Simulation summary

Task: estimate the r²SCAN with semicore states result for a Zn atom (bonded to 4 O at 1.97 to 2.05 Å) in amorphous In-Zn mixed oxide with a molar In-to-Zn ratio of 1:1 (pristine structure from quench run 1) (remark: such values missed their lab check; a learned potential made the glass).
Answer: quadrupole coupling C_Q of ⁶⁷Zn 31.4 MHz

Task: estimate the r²SCAN with semicore states result for a Zn atom (bonded to 4 O at 1.92 to 2.10 Å) in amorphous In-Ga-Zn oxide (In:Ga:Zn = 1:1:2) (defect-free, quenched sample 5) (remark: such values missed their lab check; a learned potential made the glass).
Answer: quadrupole coupling C_Q of ⁶⁷Zn 24.5 MHz